Computed values

When the Si–N bond-breaking reaction of Si(OH)F2-NHSiH3 (a cluster representing silicon nitride) with HF and HCl in water (associative mechanism, 3 additional explicit waters, preformed etchant complex at 1 mol/L) is calculated with ωB97M-V/SMD//B3LYP-D4 (remark: this method missed its lab check; the change with temperature is unreliable; ωB97M-V's Si-N barriers are far below those from measured etch rates), the ΔG‡ at 80 °C (maximum rise in G from the reactants or any prior minimum) is 49.3 kJ mol⁻¹ and the log10 of the pseudo-first-order Eyring rate constant per bond in s⁻¹ at 80 °C and 1 mol/L preassociated etchant is 5.6.
We ran LAK on r2SCAN geometries on c-BN:O (F-43m) with O_N on 3.12% of N sites, 2.7×10²¹ cm⁻³ (neutral dopants on a regular lattice, r2SCAN cell of the dopant-free crystal, SOC off) (remark: not checked against measurements) and found that its spectral weight of the unfolded band at the Fermi surface is 55 %, its O band character at EF is 8.6 % and its site-projected band weight at the Fermi surface (replaced atom, before doping) is 1.2 %.
When the etch step (*Ge)2(*GeH)GeH + HF(g) + H2O(g) → (*Ge)2GeHF + *GeH2 + H2O(g) (HF breaking the Ge-Ge dimer bond, with H2O as the proton's relay) on hydrogen-passivated Ge(100)-2×1 surface with one hydrogen atom on each dimer atom (in-plane cell area of 1.28 nm²) is calculated with r2SCAN+rVV10 (remark: not checked against measurements), the combined adsorption energy E_ads of both molecules in the pre-reaction complex (negative if favourable) is -0.85 eV.
When vacancy-mediated Ag diffusion in niobium carbide (NbC) (No. 225) (substitutional on the Nb site, paired with V_Nb) is calculated with PBEsol on r2SCAN geometries (remark: not checked against measurements; the ideal crystal is unstable in this method; the host rearranges differently round the pair and the lone vacancy), the binding energy of the solute–vacancy pair (positive values mean binding) is 0.55 eV.
We ran DFT (r2SCAN) on gallium vacancy near the heterointerface of pseudomorphic Al0.5Ga0.5N grown on GaN(0001) (d = 6.2 Å from interface 1 into GaN, (0001) Ga-face of GaN abutting Al0.5Ga0.5N, NN: 4 N) (remark: one site in one model; a broken-symmetry spin state; the same calculation in HSE06 missed its lab check) and found that its effective correlation energy U_eff at charge state 0 is 0.89 eV.
We ran r2SCAN+rVV10 on the reaction O-SiH(NMe2)(OH)* + H2O → O-SiH(OH)2* + HNMe2 (co-reactant's ligand exchange; following O-H* + SiH(NMe2)3 → O-SiH(NMe2)2* + HNMe2 and then O-SiH(NMe2)2* + H2O → O-SiH(NMe2)(OH)* + HNMe2; the grafted Si is bonded to one O of the surface) on α-cristobalite SiO2(101) with a single-silanol surface concentration of 4.9 × 10¹⁴ cm⁻² (simulation cell of area 1.63 nm²) and found that its TS bond length of the new Si-O bond is 2.39 angstrom, its TS bond length of the new H-O bond is 1.08 angstrom, its TS bond length of the new H-N bond is 1.04 angstrom, its interatomic O-H distance at the TS for the shorter of two bonds that break is 1.38 angstrom, its interatomic O-H distance at the TS for the longer of two bonds that break is 1.71 angstrom and its saddle-point distance R(Si···N) of the bond broken in the reaction is 1.87 angstrom.
When an In atom (bonded to 5 O; 3.98 Å from the defect) at interstitial H (charge -1; as H on metal; nearest metals In at 1.9 Å, Ga at 1.9 Å, Zn at 2.6 Å, Ga at 2.8 Å and Zn at 3.1 Å) in amorphous In-Ga-Zn oxide (In:Ga:Zn = 1:4:1) is calculated with HSE06 on r2SCAN geometries (remark: such values missed their lab check, which had only other elements; a learned potential made the glass; usually not the lowest form at this charge; includes a lasting rearrangement of the glass), the C_Q(¹¹⁵In) is 133 MHz.
When an O atom (bonded to 1 Ga and 3 Zn at 1.87 to 2.13 Å) in amorphous In-Ga-Zn oxide (In:Ga:Zn = 2:1:3) (defect-free, quenched sample 5) is calculated with r2SCAN with semicore states (remark: such values missed their lab check; a learned potential made the glass), the oxygen-17 quadrupolar coupling C_Q is -3.09 MHz.
When a parallel bilayer of MgCl2 on HfS2 sliding from AbC AbC to AbC BcA stacking (sites lettered from the bottom, anions in capitals, strained to a common lattice) is calculated with optB86b-vdW (remark: not checked against measurements), the lattice constant is 3.617 angstrom, the change in the potential step ΔV = V(vacuum above) − V(vacuum below) is -38.3 mV, the switchable 2D polarization (half the absolute change in out-of-plane dipole moment per unit area) is 0.170 pC/m and the ideal interlayer shear strength for sliding from AbC AbC stacking is 294 MPa.
When initially bare GaAs(110), after adsorbing 1.5 F per nm² (1.35 nm² cell) is calculated with rev-vdW-DF2//r2SCAN+rVV10 (remark: a rebuilt layer, which a real surface needn't reach; r2SCAN+rVV10 missed its lab check on level shifts), the vacuum level offset between the modified and unmodified surfaces (modified minus unmodified), referenced to the bulk-like region of the slab is 0.27 eV.
We ran HISS on Ga_Hf near the a-HfO2/a-InGa3Zn2O8 interface (z = 1.9 Å into a-HfO2 (z = 0 at interface 1), bonding neighbors: 6 O) (remark: one site in one model; shallow levels aren't counted) and found that its stable defect charge at EF − EV = 0, with EV that of a-InGa3Zn2O8 is 1 e and its equilibrium defect charge in the n-type limit, EF = EC of amorphous InGa3Zn2O8 is -1 e.
When one Cs atom on free-standing monolayer 1H-MoS2 with Re in place of one Mo is calculated with rev-vdW-DF2 on r2SCAN+rVV10 geometries (remark: the same calculation in r2SCAN+rVV10 missed its lab check), the binding strength at the deepest site, measured from the isolated atom (positive if bound) is 1.87 eV, the saddle-point energy for permeation relative to the free atom is 11.06 eV, the energy relative to an adatom on the pristine sheet at its deepest site is -0.02 eV and the energy at the through-sheet saddle point with respect to an adatom on the defect-free sheet is 12.91 eV.
We ran rev-vdW-DF2//r2SCAN+rVV10 on the reaction Hf(acac)3* + F* + Hacac(g) → Hf(acac)4* + HF(g) at a top Hf atom (originally bonded to 6 F; already out on the surface, 6.3 Å from its lattice site) on fluorinated monoclinic HfO2(-111) surface at a F coverage of 18.3 nm⁻² (for a reconstructed variant of the surface, lateral cell area 1.31 nm²) (remark: not checked against measurements; a state may be metastable; crowded by its periodic images; the surface has many rebuilt forms, and lower ones may exist; the surface is metastable, as it has a lower form) and found that its energy of reaction for ligand uptake is 0.79 eV.
We ran HISS on near-interface In_P in the Al2O3/In-terminated InP(001) system (4.7 Å into the InP from interface 2, the lower cation-terminated (001) face of InP against Al2O3, at a site bonded to 4 In) (remark: one site in one model; the same calculation in HSE06 missed its lab check) and found that its effective correlation energy U_eff at charge state +1 is -0.11 eV, its effective correlation energy U_eff at charge state 0 is 0.46 eV and its effective correlation energy U_eff at charge state -1 is 0.50 eV.
We ran r2SCAN-D4/SMD//B3LYP-D4 on H3O⁺-mediated Si–C bond hydrolysis in Si(OH)3–CH3 (low-k SiCOH cluster model) in aqueous solution (4 extra explicit H2O, [etchant] = 1 M, direct, adduct-free alternative to the lowest pathway found) (remark: this method missed its lab check; probably too high, as the hydronium must stay beside the bond) and found that its ΔG‡ at 25 °C (maximum rise in G from the reactants or any prior minimum) is 155.6 kJ mol⁻¹.
We ran HSE06//r2SCAN+rVV10 on the removal of one surface atom as SiCl4(g) on 4H-SiC(0001), with one H on each top Si atom, after replacing 12.2 H per nm² by Cl (0.98 nm² cell) (remark: not checked against measurements; a rebuilt layer, which a real surface needn't reach; an upper bound; on the hexagonally stacked one of this polytype's two terraces) and found that its energy of removal at the most favourable site found, using surface ligands where any are needed is 5.36 eV.